Compound, Symmetry, Method, Remark, Formation energy [eV per atom]
ZnCd4STe4, No. 160, N12, -, -0.4
Pt3Ir5, No. 123, hybrid DFT (HSE06), -, 0.1
CdCu2SiS4, No. 121, DFT-PBEsol, -, -0.6
Ga4AlN5, R3m, hybrid DFT (HSE06), -, -0.7
ScLu2Li3Se6, No. 162, MACE-MPA-0 (machine-learned potential), -, -1.6
BiLiSr, No. 187, hybrid DFT (HSE06), -, -0.9
SrSeS, No. 63, DFT-PBEsol, doubtful: it includes the strain energy of another functional's geometry, -1.3
P8Se3S, No. 8, r²SCAN+D3(BJ), -, 0.0
Ga2Fr2Sb2O, No. 12, r²SCAN+D3(BJ), -, -0.8
GaInLu2N4, No. 38, PET-MAD-S 1.6+D3(BJ) (machine-learned potential), -, -1.0
In2AlGaS4, P1, hybrid DFT (HSE06), -, -0.8
TiK2F6, No. 225, DFT (r2SCAN), -, -3.5